{"formula": "CeAuSn", "sg": "P63/mmc", "xc": "r2SCAN meta-GGA", "nearest neighbours (Au–Sn) [Å]": 2.72, "nearest neighbours (Ce–Au) [Å]": 3.39}
{"formula": "monoclinic Np2NCl3", "sg": "C2/m", "xc": "r²SCAN+U", "nearest neighbours (Np–N) [Å]": 2.30, "nearest neighbours (Np–Cl) [Å]": 2.84}
{"formula": "Co3Pd", "sg": "P-6m2", "xc": "r2SCAN meta-GGA", "nearest neighbours (Co–Co) [Å]": 2.44, "nearest neighbours (Pd–Pd) [Å]": 2.59}
{"formula": "rhombohedral Sc8Ge3SiTe4", "sg": "R-3m", "xc": "r2SCAN meta-GGA", "nearest neighbours (Sc–Ge) [Å]": 2.73, "nearest neighbours (Sc–Si) [Å]": 2.73, "nearest neighbours (Sc–Te) [Å]": 2.99}
{"formula": "C20H36BrCuN4", "sg": "I-4m2", "xc": "r²SCAN+rVV10", "nearest neighbours (H–C) [Å]": 1.09, "nearest neighbours (N–C) [Å]": 1.16, "nearest neighbours (Cu–C) [Å]": 1.91, "nearest neighbours (H–Br) [Å]": 2.82}
{"formula": "HfTi2Ni2Pd2As4", "sg": "Pm", "xc": "r2SCAN meta-GGA", "nearest neighbours (Ni–As) [Å]": 2.36, "nearest neighbours (Pd–As) [Å]": 2.44, "nearest neighbours (Ti–As) [Å]": 2.49, "nearest neighbours (Hf–As) [Å]": 2.68}
{"formula": "ScRuRhAl", "sg": "Pmmm", "xc": "r2SCAN meta-GGA", "nearest neighbours (Ru–Al) [Å]": 2.67, "nearest neighbours (Sc–Rh) [Å]": 2.67}
{"formula": "CaCuZn4", "sg": "Pmma", "xc": "r2SCAN meta-GGA", "nearest neighbours (Cu–Zn) [Å]": 2.35, "nearest neighbours (Ca–Cu) [Å]": 2.81}
{"formula": "triclinic TcHICl6", "sg": "P1", "xc": "r²SCAN+rVV10", "nearest neighbours (H–Cl) [Å]": 1.40, "nearest neighbours (Tc–Cl) [Å]": 2.26, "nearest neighbours (I–Cl) [Å]": 2.56}
{"formula": "monoclinic Co8Rh2Pt", "sg": "C2/m", "xc": "r2SCAN meta-GGA", "nearest neighbours (Co–Co) [Å]": 2.47, "nearest neighbours (Co–Rh) [Å]": 2.53, "nearest neighbours (Co–Pt) [Å]": 2.57}
{"formula": "monoclinic KBe2GaF8", "sg": "C2/m", "xc": "r2SCAN meta-GGA", "nearest neighbours (Be–F) [Å]": 1.47, "nearest neighbours (Ga–F) [Å]": 1.87, "nearest neighbours (K–F) [Å]": 2.72}
{"formula": "orthorhombic Ba2RhIn", "sg": "Amm2", "xc": "r2SCAN meta-GGA", "nearest neighbours (Rh–In) [Å]": 2.68, "nearest neighbours (Ba–Rh) [Å]": 3.20, "nearest neighbours (Ba–In) [Å]": 3.47}
{"formula": "cubic Fr2CuAsI6", "sg": "Fm-3m", "xc": "r²SCAN+rVV10", "nearest neighbours (Cu–I) [Å]": 2.83, "nearest neighbours (As–I) [Å]": 2.90, "nearest neighbours (Fr–I) [Å]": 4.05}
{"formula": "Mg5ZnIn6", "sg": "Immm", "xc": "r2SCAN meta-GGA", "nearest neighbours (Mg–In) [Å]": 3.06, "nearest neighbours (Mg–Zn) [Å]": 3.08}
{"formula": "hexagonal LaRh6P4", "sg": "P-6m2", "xc": "r2SCAN meta-GGA", "nearest neighbours (Rh–P) [Å]": 2.37, "nearest neighbours (La–P) [Å]": 3.00}
{"formula": "trigonal TlPbNpCl6", "sg": "P-31c", "xc": "r²SCAN+U", "nearest neighbours (Np–Cl) [Å]": 2.76, "nearest neighbours (Pb–Cl) [Å]": 2.90, "nearest neighbours (Tl–Cl) [Å]": 3.23}
{"formula": "hexagonal ZrRhAu", "sg": "P63/mmc", "xc": "r2SCAN meta-GGA", "nearest neighbours (Zr–Rh) [Å]": 2.71, "nearest neighbours (Au–Au) [Å]": 2.73}
{"formula": "orthorhombic Tb3Os", "sg": "Pnma", "xc": "r2SCAN meta-GGA", "nearest neighbours (Tb–Os) [Å]": 2.73}
{"formula": "monoclinic TlPb5Cl11", "sg": "C2/m", "xc": "r²SCAN+rVV10", "nearest neighbours (Pb–Cl) [Å]": 2.82, "nearest neighbours (Tl–Cl) [Å]": 3.52}
{"formula": "hexagonal Hf4BiAs2P", "sg": "P-6m2", "xc": "r2SCAN meta-GGA", "nearest neighbours (Hf–As) [Å]": 2.63, "nearest neighbours (Hf–P) [Å]": 2.72, "nearest neighbours (Hf–Bi) [Å]": 2.99}
{"formula": "Mo", "sg": "Pm-3n", "xc": "r2SCAN meta-GGA", "nearest neighbours (Mo–Mo) [Å]": 2.51}
{"formula": "α-N", "sg": "Pa-3", "xc": "r²SCAN+rVV10", "nearest neighbours (N–N) [Å]": 1.09}
{"formula": "monoclinic CsReCl2F6", "sg": "P21/c", "xc": "r2SCAN meta-GGA", "nearest neighbours (Re–F) [Å]": 1.88, "nearest neighbours (Cl–Cl) [Å]": 2.00, "nearest neighbours (Cs–F) [Å]": 3.05}
{"formula": "RbKPaBr6", "sg": "P-31c", "xc": "r²SCAN+rVV10", "nearest neighbours (Pa–Br) [Å]": 2.81, "nearest neighbours (K–Br) [Å]": 3.26, "nearest neighbours (Rb–Br) [Å]": 3.39}
{"formula": "tetragonal Mg2Pd9Sn", "sg": "P4/mmm", "xc": "r2SCAN meta-GGA", "nearest neighbours (Mg–Pd) [Å]": 2.77, "nearest neighbours (Pd–Pd) [Å]": 2.77, "nearest neighbours (Pd–Sn) [Å]": 2.81}
{"formula": "triclinic K2NpPuBr8", "sg": "P-1", "xc": "r²SCAN+U", "nearest neighbours (Pu–Br) [Å]": 2.82, "nearest neighbours (Np–Br) [Å]": 2.85, "nearest neighbours (K–Br) [Å]": 3.20}
{"formula": "triclinic Ag4In5Ga2", "sg": "P-1", "xc": "r2SCAN meta-GGA", "nearest neighbours (Ag–Ga) [Å]": 2.72, "nearest neighbours (Ag–In) [Å]": 2.96, "nearest neighbours (In–In) [Å]": 2.97}
{"formula": "tetragonal Y5Ru2In", "sg": "I4/mcm", "xc": "r2SCAN meta-GGA", "nearest neighbours (Y–Ru) [Å]": 2.83, "nearest neighbours (Y–In) [Å]": 3.31}
{"formula": "rhombohedral Na3PmCl6", "sg": "R3", "xc": "r²SCAN+rVV10", "nearest neighbours (Pm–Cl) [Å]": 2.71, "nearest neighbours (Na–Cl) [Å]": 2.73}
{"formula": "monoclinic Ag6CuS4", "sg": "C2", "xc": "r2SCAN meta-GGA", "nearest neighbours (Cu–S) [Å]": 2.40, "nearest neighbours (Ag–S) [Å]": 2.51}
{"formula": "tetragonal Sn5SbTe4", "sg": "I4/m", "xc": "r²SCAN+rVV10", "nearest neighbours (Sn–Sb) [Å]": 3.05, "nearest neighbours (Sn–Te) [Å]": 3.12}
{"formula": "monoclinic C14H11O4Rb", "sg": "C2/c", "xc": "r²SCAN+rVV10", "nearest neighbours (H–C) [Å]": 1.08, "nearest neighbours (H–O) [Å]": 1.21, "nearest neighbours (C–O) [Å]": 1.24, "nearest neighbours (C–C) [Å]": 1.39, "nearest neighbours (Rb–O) [Å]": 2.88}